Relaxed structures from a DFT study of Si on N's site at the intrinsic stacking fault on (111) in AlN (F-43m)

They can include metastable forms, forms that only their symmetry keeps from distorting, and reference structures, such as a clean host or a free molecule. Many lattices were held, and may come from another functional. Learned potentials proposed many of the starting structures, and made any amorphous part.

A periodic cell with the fault and a point defect at one site (132 Al, 131 N and 1 Si atoms, charge -1), relaxed in r2SCAN:
264
Lattice="9.2651 -5.3492 0 0 10.6984 0 0 0 27.6933" pbc="T T T"
Al 7.721 -2.676 0.012
Al 3.089 -0.002 0.009
Al 6.177 -0.002 0.013
Al 1.545 2.671 0.01
Al 4.635 2.673 0.012
Al 7.724 2.672 0.013
Al 0.001 5.345 0.012
Al 3.09 5.345 0.013
Al 6.179 5.347 0.013
Al 1.545 8.019 0.012
Al 4.632 8.021 0.012
Al 0.002 10.696 0.01
N 7.72 -2.676 1.901
N 3.089 -0.002 1.897
N 6.177 -0.001 1.902
N 1.545 2.671 1.898
N 4.636 2.673 1.902
N 7.724 2.672 1.902
N 0.001 5.345 1.901
N 3.09 5.345 1.902
N 6.179 5.348 1.902
N 1.545 8.019 1.901
N 4.632 8.021 1.901
N 0.002 10.696 1.898
Al 4.632 -0.893 2.525
Al 7.72 -0.893 2.529
Al 0 1.781 2.523
Al 3.09 1.781 2.523
Al 6.18 1.781 2.529
Al 1.545 4.453 2.525
Al 4.636 4.456 2.529
Al 7.724 4.456 2.525
Al 0.001 7.127 2.529
Al 3.089 7.127 2.529
Al 6.176 7.131 2.529
Al 1.545 9.803 2.523
N 4.63 -0.892 4.41
N 7.718 -0.892 4.416
N 0 1.782 4.408
N 3.092 1.782 4.409
N 6.182 1.783 4.417
N 1.546 4.451 4.41
N 4.638 4.457 4.417
N 7.726 4.457 4.41
N 0.002 7.126 4.416
N 3.089 7.126 4.416
N 6.175 7.132 4.416
N 1.546 9.803 4.408
Al 7.72 -4.458 5.04
Al 6.171 -1.781 5.045
Al 9.264 -1.785 5.04
Al 1.546 0.889 5.033
Al 4.636 0.891 5.041
Al 3.092 3.565 5.041
Al 6.185 3.568 5.046
Al 1.546 6.231 5.045
Al 0.002 8.911 5.04
Al 3.089 8.911 5.04
Al 7.722 0.889 5.055
Al 4.634 6.239 5.055
N 7.719 -4.454 6.922
N 6.164 -1.776 6.928
N 9.261 -1.784 6.922
N 1.546 0.89 6.913
N 4.637 0.895 6.923
N 7.722 0.89 6.943
N 3.095 3.565 6.923
N 6.192 3.573 6.928
N 1.546 6.223 6.928
N 4.634 6.239 6.943
N 0.004 8.909 6.922
N 3.087 8.909 6.922
Al 7.708 -2.668 7.547
Al 3.092 -0.003 7.543
Al 1.546 2.676 7.543
Al 4.648 2.682 7.548
Al 1.545 8.006 7.547
Al -0.001 10.696 7.543
Al 6.173 0.003 7.576
Al 7.728 2.676 7.576
Al 0.001 5.342 7.576
Al 3.091 5.342 7.576
Al 6.183 5.352 7.576
Al 4.628 8.025 7.576
N 7.693 -2.658 9.418
N 3.091 -0.001 9.418
N 1.545 2.676 9.418
N 4.664 2.691 9.418
N 1.546 7.989 9.418
N 0 10.697 9.418
N 6.169 0.007 9.464
N 7.733 2.679 9.464
N 0 5.337 9.464
N 3.092 5.337 9.464
N 6.188 5.356 9.464
N 4.623 8.028 9.464
Al 9.237 -3.55 10.013
Al 3.119 1.799 10.013
Al 1.545 9.773 10.013
Al 6.173 -3.557 10.099
Al 4.621 -0.884 10.104
Al 7.711 -0.892 10.098
Al 6.183 1.793 10.099
Al 1.546 4.442 10.104
Al 4.645 4.457 10.099
Al 7.735 4.465 10.105
Al 0.007 7.123 10.099
Al 3.084 7.123 10.098
N 9.211 -3.534 11.859
N 3.145 1.815 11.859
N 1.545 9.743 11.859
N 6.169 -3.552 11.985
N 4.614 -0.88 11.999
N 7.706 -0.89 11.985
N 6.187 1.797 11.985
N 1.545 4.435 11.999
N 4.65 4.459 11.985
N 7.742 4.469 12
N 0.009 7.118 11.985
N 3.082 7.118 11.985
Al 1.545 0.892 12.32
Al 7.733 -4.436 12.625
Al 6.16 -1.772 12.632
Al 9.253 -1.803 12.625
Al 4.623 0.913 12.625
Al 7.722 0.892 12.619
Al 3.102 3.547 12.625
Al 6.196 3.577 12.632
Al 1.545 6.22 12.632
Al 4.634 6.241 12.619
Al 0.025 8.914 12.625
Al 3.066 8.914 12.625
N 6.139 -1.761 14.522
N 9.182 -1.696 14.513
Si 1.545 0.892 14.52
N 4.751 0.921 14.513
N 7.722 0.891 14.499
N 9.232 3.45 14.514
N 6.215 3.588 14.522
N 3.173 3.654 14.513
N 1.545 6.197 14.522
N 4.633 6.241 14.499
N 7.604 6.27 14.514
N 3.122 8.799 14.513
Al 4.584 -0.863 15.13
Al 7.661 -0.847 15.136
Al 9.257 1.709 15.136
Al 6.246 1.813 15.136
Al 1.545 4.401 15.13
Al 4.693 4.502 15.136
Al 7.771 4.486 15.13
Al 3.097 7.058 15.136
Al 6.109 7.162 15.136
Al 9.023 -3.426 15.243
Al 3.333 1.924 15.243
Al 1.544 9.526 15.243
N 4.618 -0.883 17.035
N 7.7 -0.877 17.034
N 6.2 1.793 17.033
N 9.262 1.758 17.034
N 1.544 4.441 17.035
N 4.653 4.472 17.034
N 7.735 4.466 17.035
N 3.091 7.107 17.034
N 6.154 7.142 17.034
N 9.182 -3.518 17.119
N 3.172 1.831 17.119
N 1.545 9.71 17.12
Al 1.544 0.891 17.497
Al 6.165 -1.777 17.64
Al 6.189 3.573 17.64
Al 1.544 6.227 17.64
Al 9.247 -1.756 17.677
Al 4.665 0.893 17.677
Al 7.721 0.891 17.656
Al 9.25 3.537 17.677
Al 3.106 3.593 17.677
Al 4.633 6.24 17.656
Al 7.689 6.242 17.677
Al 3.104 8.886 17.677
N 6.179 -1.785 19.545
N 1.545 0.891 19.49
N 6.175 3.564 19.545
N 1.544 6.242 19.545
N 9.263 -1.767 19.568
N 4.649 0.885 19.568
N 7.721 0.891 19.555
N 3.091 3.582 19.568
N 9.252 3.555 19.568
N 4.633 6.24 19.555
N 7.705 6.234 19.568
N 3.102 8.904 19.568
Al 0.01 0.005 20.141
Al 3.079 0.005 20.141
Al 1.544 2.663 20.142
Al 4.641 -2.677 20.176
Al 7.722 -2.676 20.165
Al 6.183 -0.007 20.176
Al 4.632 2.673 20.165
Al 7.713 2.672 20.176
Al 6.171 5.342 20.176
Al 0.003 5.357 20.176
Al 3.086 5.357 20.176
Al 1.544 8.025 20.165
N 4.636 -2.677 22.07
N 7.721 -2.675 22.064
N 0.003 0 22.05
N 3.086 0 22.05
N 6.18 -0.004 22.07
N 1.545 2.67 22.05
N 4.634 2.674 22.064
N 7.718 2.672 22.07
N 6.174 5.345 22.07
N 0.001 5.352 22.07
N 3.088 5.351 22.07
N 1.545 8.021 22.064
Al 6.179 -3.569 22.684
Al 1.545 -0.89 22.671
Al 4.629 -0.891 22.676
Al 7.723 -0.894 22.684
Al 0.003 1.781 22.671
Al 3.087 1.781 22.671
Al 6.175 1.781 22.684
Al 1.544 4.452 22.676
Al 4.631 4.455 22.684
Al 7.725 4.459 22.676
Al 0.001 7.133 22.684
Al 3.089 7.133 22.684
N 4.631 -0.892 24.572
N 7.721 -0.894 24.577
N 0.001 1.781 24.568
N 3.089 1.781 24.569
N 6.177 1.781 24.577
N 1.545 4.453 24.572
N 4.634 4.455 24.577
N 7.724 4.457 24.572
N 0.001 7.13 24.577
N 3.089 7.13 24.577
N 6.178 7.13 24.577
N 1.545 9.805 24.568
Al 7.723 -4.459 25.191
Al 6.175 -1.784 25.192
Al 1.545 0.889 25.187
Al 4.632 0.89 25.191
Al 7.722 0.889 25.194
Al 0.001 3.562 25.191
Al 3.089 3.562 25.192
Al 6.18 3.565 25.193
Al 1.545 6.236 25.192
Al 4.633 6.238 25.194
Al 0.002 8.914 25.191
Al 3.088 8.914 25.191
N 7.723 -4.459 27.083
N 6.176 -1.785 27.084
N 1.545 0.889 27.079
N 4.633 0.89 27.083
N 7.722 0.889 27.085
N 0.001 3.562 27.083
N 3.09 3.562 27.083
N 6.18 3.564 27.084
N 1.545 6.236 27.084
N 4.634 6.238 27.085
N 0.002 8.913 27.083
N 3.088 8.913 27.083

A periodic cell with the fault and a point defect at one site (132 Al, 131 N and 1 Si atoms, charge -1), relaxed in r2SCAN:
264
Lattice="9.2651 -5.3492 0 0 10.6984 0 0 0 27.6933" pbc="T T T"
Al 7.721 -2.678 0.013
Al 3.087 -0.001 0.017
Al 6.177 -0.003 0.013
Al 1.544 2.671 0.017
Al 4.631 2.671 0.017
Al 7.719 2.671 0.013
Al 0 5.347 0.013
Al 3.087 5.348 0.013
Al 6.175 5.347 0.013
Al 9.263 5.346 0.013
Al 1.543 8.022 0.013
Al 4.632 8.022 0.013
N 7.72 -2.677 1.906
N 3.088 -0.001 1.908
N 6.177 -0.002 1.905
N 1.544 2.673 1.908
N 4.632 2.673 1.908
N 7.72 2.672 1.906
N 0 5.348 1.906
N 3.088 5.348 1.905
N 6.176 5.348 1.906
N 9.264 5.347 1.905
N 1.543 8.022 1.906
N 4.632 8.022 1.906
Al 4.632 -0.893 2.529
Al 7.721 -0.893 2.529
Al 0 1.781 2.529
Al 3.088 1.781 2.531
Al 6.176 1.781 2.529
Al 1.544 4.456 2.529
Al 4.632 4.456 2.529
Al 7.72 4.456 2.529
Al 0 7.131 2.529
Al 3.088 7.131 2.529
Al 6.176 7.131 2.529
Al 1.544 9.805 2.529
N 6.177 -3.567 4.419
N 1.545 -0.892 4.418
N 4.633 -0.892 4.418
N 7.721 -0.892 4.418
N 0 1.783 4.418
N 3.089 1.782 4.42
N 6.177 1.783 4.418
N 1.544 4.457 4.418
N 4.633 4.457 4.418
N 7.722 4.457 4.418
N 0 7.132 4.419
N 3.089 7.131 4.418
Al 7.722 -4.458 5.045
Al 3.089 -1.784 5.045
Al 6.176 -1.784 5.045
Al 1.544 0.891 5.045
Al 4.633 0.891 5.045
Al 7.721 0.891 5.045
Al 0 3.566 5.045
Al 3.089 3.566 5.045
Al 6.177 3.566 5.045
Al 1.544 6.239 5.045
Al 4.633 6.239 5.045
Al 0.001 8.915 5.045
N 7.723 -4.456 6.932
N 6.175 -1.783 6.932
N 1.545 0.892 6.931
N 4.634 0.892 6.931
N 7.72 0.894 6.932
N -0.001 3.567 6.932
N 3.089 3.566 6.931
N 6.179 3.567 6.932
N 1.544 6.238 6.932
N 4.634 6.238 6.932
N 0.003 8.916 6.932
N 3.089 8.913 6.932
Al 7.719 -2.672 7.562
Al 0.001 0 7.563
Al 3.089 -0.001 7.559
Al 6.177 0 7.563
Al 9.262 0.002 7.562
Al 1.544 2.675 7.559
Al 4.634 2.675 7.559
Al 7.725 2.677 7.562
Al 3.089 5.349 7.563
Al 6.181 5.351 7.562
Al 1.546 8.02 7.562
Al 4.633 8.02 7.562
N 7.715 -2.669 9.444
N 0.002 0.001 9.447
N 3.09 -0.002 9.441
N 6.177 0.001 9.447
N 9.258 0.004 9.444
N 1.543 2.676 9.441
N 4.636 2.676 9.442
N 7.729 2.681 9.444
N 3.09 5.348 9.447
N 6.187 5.353 9.444
N 1.547 8.015 9.444
N 4.632 8.015 9.444
Al 6.178 -3.566 10.089
Al 9.257 -3.56 10.07
Al 4.633 -0.902 10.07
Al 7.719 -0.889 10.09
Al 3.09 1.783 10.068
Al 6.187 1.79 10.07
Al 1.535 4.463 10.07
Al 4.644 4.463 10.07
Al 7.725 4.46 10.09
Al 0.001 7.133 10.089
Al 3.09 7.129 10.09
Al 1.546 9.796 10.07
N 9.246 -3.556 11.943
N 4.635 -0.913 11.943
N 6.197 1.793 11.943
N 1.527 4.47 11.943
N 4.652 4.47 11.943
N 1.544 9.785 11.943
N 6.178 -3.566 11.973
N 7.721 -0.891 11.977
N 3.089 1.783 11.955
N 7.722 4.458 11.977
N 0.001 7.132 11.973
N 3.089 7.132 11.977
Al 1.512 0.872 12.536
Al 4.667 0.872 12.536
Al 3.089 3.605 12.536
Al 7.72 -4.458 12.616
Al 3.089 -1.779 12.614
Al 6.179 -1.785 12.616
Al 7.724 0.891 12.616
Al 0.004 3.564 12.614
Al 6.174 3.564 12.614
Al 1.544 6.243 12.616
Al 4.634 6.243 12.616
Al 0 8.914 12.616
N 1.484 0.856 14.372
N 4.693 0.856 14.372
N 3.089 3.636 14.372
N 3.089 -1.762 14.502
N 6.189 -1.787 14.492
N 7.731 0.883 14.492
N 0.019 3.555 14.502
N 6.159 3.555 14.502
N 9.254 3.562 14.492
N 7.712 6.232 14.492
N 1.547 6.252 14.492
N 4.631 6.252 14.492
Al 3.089 1.783 14.799
Al 6.177 -3.566 15.121
Al 1.531 -0.872 15.127
Al 4.646 -0.872 15.128
Al 7.737 -0.901 15.123
Al 0.011 1.761 15.127
Al 6.167 1.761 15.128
Al 7.706 4.448 15.123
Al 1.568 4.459 15.127
Al 4.609 4.459 15.128
Al 0.001 7.132 15.122
Al 3.089 7.15 15.123
N 9.15 -3.602 17.014
N 4.72 -0.975 17.014
N 7.763 -0.917 17.01
N 6.292 1.747 17.014
Si 3.088 1.782 17.014
N 7.678 4.432 17.01
N 1.516 4.574 17.014
N 4.66 4.574 17.014
N 0 7.131 17.004
N 6.177 7.131 17.004
N 3.088 7.18 17.01
N 1.456 9.723 17.014
Al 6.243 -1.823 17.632
Al 3.088 -1.723 17.616
Al 7.788 0.853 17.632
Al 0.053 3.534 17.616
Al 6.124 3.535 17.617
Al 9.199 3.526 17.632
Al 7.654 6.202 17.632
Al 1.543 6.316 17.632
Al 4.633 6.316 17.632
Al 1.309 0.755 17.761
Al 4.867 0.755 17.761
Al 3.088 3.836 17.761
N 3.087 -1.763 19.525
N 6.207 -1.795 19.54
N 7.745 0.867 19.54
N 0.019 3.553 19.525
N 6.156 3.553 19.525
N 9.232 3.554 19.54
N 7.695 6.216 19.54
N 1.55 6.271 19.54
N 4.625 6.271 19.54
N 1.469 0.847 19.656
N 4.706 0.847 19.656
N 3.087 3.649 19.656
Al 6.149 5.337 20.15
Al 7.742 -2.695 20.15
Al 4.637 -2.648 20.15
Al 3.087 0.01 20.159
Al 6.231 -0.034 20.217
Al 1.554 2.666 20.159
Al 4.621 2.666 20.159
Al 7.698 2.654 20.15
Al 0.026 5.337 20.15
Al 9.209 5.315 20.217
Al 3.088 5.411 20.217
Al 1.538 8.05 20.15
N 4.634 -2.664 22.054
N 7.73 -2.686 22.054
N 3.087 -0.002 22.074
N 6.203 -0.019 22.101
N 1.544 2.672 22.074
N 4.63 2.671 22.074
N 7.709 2.663 22.054
N 0.012 5.342 22.054
N 6.163 5.342 22.054
N 9.236 5.33 22.102
N 3.087 5.379 22.101
N 1.541 8.035 22.054
Al 1.539 -0.887 22.684
Al 4.635 -0.887 22.684
Al 7.743 -0.908 22.689
Al 0.003 1.774 22.684
Al 3.087 1.78 22.684
Al 6.171 1.774 22.684
Al 9.264 1.78 22.665
Al 7.696 4.442 22.689
Al 1.551 4.454 22.684
Al 4.623 4.454 22.684
Al 6.175 7.13 22.665
Al 3.087 7.156 22.689
N 9.264 -3.571 24.582
N 4.633 -0.893 24.582
N 7.73 -0.9 24.583
N 3.087 1.78 24.584
N 6.175 1.778 24.582
N 9.264 1.78 24.566
N 7.709 4.449 24.583
N 1.545 4.456 24.582
N 4.63 4.456 24.582
N 3.087 7.141 24.583
N 6.175 7.13 24.566
N 1.541 9.805 24.582
Al 3.087 -1.779 25.199
Al 6.178 -1.787 25.191
Al 1.543 0.889 25.197
Al 4.631 0.889 25.197
Al 7.722 0.887 25.191
Al 0.005 3.56 25.199
Al 3.087 3.563 25.197
Al 6.169 3.56 25.199
Al 9.261 3.562 25.191
Al 1.543 6.241 25.191
Al 4.631 6.241 25.191
Al 7.717 6.236 25.191
N 3.087 -1.783 27.092
N 6.177 -1.787 27.086
N 1.543 0.889 27.091
N 4.632 0.889 27.091
N 7.721 0.888 27.086
N 0.001 3.562 27.092
N 3.087 3.564 27.091
N 6.174 3.562 27.092
N 9.263 3.562 27.086
N 1.543 6.24 27.086
N 4.632 6.24 27.086
N 7.718 6.238 27.086

A periodic cell with the fault and a point defect at one site (132 Al, 131 N and 1 Si atoms, charge -1), relaxed in r2SCAN:
264
Lattice="9.2651 -5.3492 0 0 10.6984 0 0 0 27.6933" pbc="T T T"
Al 4.634 -2.675 0.01
Al 7.721 -2.673 0.01
Al 0.003 0.002 0.007
Al 3.09 0 0.006
Al 6.177 0.002 0.007
Al 1.545 2.676 0.006
Al 4.634 2.676 0.006
Al 7.724 2.676 0.01
Al 3.09 5.349 0.006
Al 0 5.351 0.01
Al 6.179 5.351 0.01
Al 1.546 8.023 0.01
N 4.635 -2.677 1.898
N 7.72 -2.672 1.898
N 0.005 0.003 1.892
N 3.09 0 1.892
N 6.176 0.003 1.893
N 1.545 2.677 1.892
N 4.636 2.676 1.892
N 7.726 2.677 1.898
N 3.091 5.347 1.892
N -0.001 5.352 1.898
N 6.182 5.352 1.898
N 1.547 8.022 1.898
Al 6.179 -3.565 2.535
Al 1.547 -0.892 2.523
Al 4.634 -0.892 2.522
Al 7.718 -0.887 2.526
Al 0.001 1.785 2.523
Al 3.09 1.784 2.518
Al 6.18 1.786 2.523
Al 1.545 4.46 2.522
Al 4.636 4.459 2.522
Al 7.729 4.462 2.526
Al 0.003 7.134 2.535
Al 3.091 7.127 2.526
N 6.179 -3.565 4.423
N 1.548 -0.895 4.406
N 4.633 -0.895 4.406
N 7.711 -0.883 4.409
N -0.001 1.788 4.406
N 3.09 1.784 4.4
N 6.182 1.788 4.406
N 1.542 4.46 4.405
N 4.64 4.459 4.406
N 7.736 4.465 4.409
N 0.003 7.133 4.424
N 3.091 7.119 4.409
Al 9.254 -1.774 5.03
Al 1.544 0.891 5.029
Al 4.637 0.891 5.029
Al 3.091 3.57 5.029
Al 6.192 3.575 5.03
Al 3.091 8.901 5.03
Al 7.727 -4.454 5.057
Al 6.174 -1.78 5.057
Al 7.72 0.896 5.057
Al 1.546 6.237 5.057
Al 4.636 6.237 5.057
Al 0.007 8.918 5.057
N 7.73 -4.451 6.944
N 6.171 -1.78 6.944
N 9.239 -1.766 6.902
N 1.544 0.891 6.908
N 4.637 0.891 6.908
N 7.716 0.898 6.944
N 3.09 3.569 6.908
N 6.207 3.583 6.903
N 1.544 6.233 6.944
N 4.636 6.233 6.944
N 0.011 8.919 6.944
N 3.091 8.884 6.902
Al 3.091 -0.034 7.505
Al 1.515 2.693 7.504
Al 4.665 2.693 7.505
Al 7.719 -2.667 7.581
Al 0.01 0.005 7.584
Al 6.172 0.005 7.583
Al 9.259 0.001 7.581
Al 7.727 2.682 7.581
Al 3.09 5.342 7.584
Al 6.187 5.35 7.581
Al 1.551 8.018 7.581
Al 4.631 8.018 7.58
N 3.09 -0.066 9.356
N 1.488 2.708 9.355
N 4.692 2.708 9.356
N 7.719 -2.669 9.467
N 0.006 0.003 9.475
N 6.175 0.002 9.475
N 9.26 0.001 9.467
N 7.727 2.681 9.468
N 3.09 5.345 9.475
N 6.186 5.35 9.467
N 1.549 8.018 9.468
N 4.632 8.018 9.467
Al 3.09 1.784 9.799
Al 6.178 -3.566 10.101
Al 1.553 -0.885 10.111
Al 4.628 -0.885 10.11
Al 7.722 -0.891 10.113
Al 0.011 1.786 10.11
Al 6.17 1.786 10.11
Al 1.548 4.449 10.11
Al 4.632 4.449 10.11
Al 7.724 4.459 10.113
Al 0.002 7.133 10.101
Al 3.09 7.131 10.113
N 6.179 -3.566 11.99
N 9.146 -3.575 12.007
N 4.702 -0.991 12.007
N 7.745 -0.904 12.012
Si 3.09 1.783 11.991
N 6.299 1.775 12.007
N 7.701 4.445 12.012
N 1.493 4.567 12.007
N 4.687 4.567 12.007
N 0.002 7.132 11.99
N 3.091 7.158 12.012
N 1.478 9.707 12.007
Al 6.229 -1.828 12.635
Al 3.09 -1.749 12.639
Al 7.787 0.87 12.635
Al 0.031 3.55 12.638
Al 6.15 3.55 12.639
Al 9.216 3.521 12.635
Al 7.658 6.219 12.635
Al 1.532 6.308 12.634
Al 4.648 6.308 12.635
Al 1.301 0.75 12.717
Al 4.879 0.751 12.718
Al 3.09 3.849 12.717
N 3.09 -1.775 14.536
N 6.195 -1.797 14.53
N 7.743 0.883 14.531
N 0.009 3.562 14.536
N 6.171 3.562 14.536
N 9.25 3.553 14.531
N 7.702 6.233 14.531
N 1.542 6.263 14.53
N 4.637 6.262 14.53
N 1.465 0.845 14.604
N 4.716 0.844 14.604
N 3.089 3.66 14.604
Al 3.091 1.783 14.985
Al 7.728 -0.895 15.14
Al 7.716 4.454 15.14
Al 3.089 7.14 15.14
Al 6.177 -3.566 15.15
Al 9.237 -3.565 15.168
Al 4.648 -0.918 15.168
Al 6.208 1.784 15.168
Al 1.529 4.483 15.168
Al 4.65 4.482 15.168
Al 0.001 7.132 15.151
Al 1.532 9.781 15.168
N 6.177 -3.567 17.037
N 9.25 -3.558 17.05
N 7.718 -0.89 17.033
N 3.089 1.783 16.962
N 6.193 1.792 17.05
N 1.529 4.467 17.05
N 4.649 4.467 17.049
N 7.725 4.46 17.033
N 0 7.132 17.038
N 3.089 7.128 17.033
N 1.544 9.789 17.05
N 4.633 -0.91 17.05
Al 6.179 -1.786 17.647
Al 9.259 -1.779 17.649
Al 1.555 0.897 17.6
Al 4.623 0.897 17.601
Al 7.724 0.89 17.647
Al 3.089 3.555 17.601
Al 6.184 3.57 17.649
Al 9.264 3.564 17.647
Al 1.544 6.243 17.647
Al 4.634 6.243 17.647
Al 7.719 6.24 17.647
Al 3.089 8.907 17.649
N 6.178 -1.785 19.543
N 9.261 -1.782 19.545
N 1.546 0.893 19.516
N 4.629 0.893 19.516
N 7.722 0.89 19.543
N 3.088 3.562 19.516
N 6.179 3.567 19.545
N 9.263 3.564 19.543
N 1.543 6.242 19.543
N 4.633 6.242 19.542
N 7.719 6.239 19.543
N 3.088 8.912 19.544
Al 0.005 0.002 20.148
Al 3.088 0.003 20.141
Al 6.171 0.002 20.147
Al 1.546 2.672 20.141
Al 4.629 2.673 20.142
Al 3.088 5.343 20.147
Al 4.632 -2.675 20.16
Al 7.72 -2.676 20.16
Al 7.721 2.674 20.16
Al 0 5.349 20.16
Al 6.176 5.349 20.16
Al 1.544 8.024 20.159
N 0.002 0.001 22.047
N 3.088 0.001 22.042
N 6.174 0.001 22.046
N 1.544 2.674 22.042
N 4.632 2.674 22.043
N 3.088 5.346 22.046
N 4.633 -2.676 22.054
N 7.72 -2.675 22.054
N 9.264 0 22.054
N 7.721 2.674 22.054
N 6.177 5.349 22.054
N 1.544 8.023 22.054
Al 6.176 -3.567 22.674
Al 1.546 -0.891 22.668
Al 4.631 -0.891 22.668
Al 7.718 -0.89 22.67
Al 0.001 1.784 22.668
Al 3.088 1.783 22.663
Al 6.175 1.784 22.668
Al 1.544 4.456 22.667
Al 4.632 4.456 22.668
Al 7.723 4.459 22.67
Al 0 7.132 22.674
Al 3.088 7.129 22.67
N 6.177 -3.566 24.566
N 1.545 -0.891 24.562
N 4.632 -0.891 24.562
N 7.719 -0.89 24.564
N 0 1.784 24.562
N 3.088 1.783 24.558
N 6.176 1.784 24.562
N 1.543 4.457 24.562
N 4.633 4.457 24.562
N 7.723 4.458 24.564
N 0 7.132 24.566
N 3.089 7.131 24.563
Al 7.722 -4.457 25.187
Al 3.089 -1.784 25.185
Al 6.175 -1.783 25.187
Al 9.264 -1.782 25.185
Al 1.545 0.892 25.183
Al 4.632 0.892 25.184
Al 7.72 0.893 25.187
Al 3.088 3.566 25.183
Al 6.178 3.567 25.186
Al 1.544 6.24 25.186
Al 4.633 6.24 25.187
Al 0.002 8.916 25.187
N 7.723 -4.456 27.077
N 3.09 -1.784 27.076
N 6.177 -1.782 27.077
N 1.546 0.893 27.073
N 4.633 0.893 27.073
N 7.721 0.893 27.077
N -0.001 3.568 27.076
N 3.089 3.566 27.073
N 6.18 3.568 27.076
N 1.545 6.241 27.076
N 4.635 6.24 27.076
N 0.003 8.916 27.077
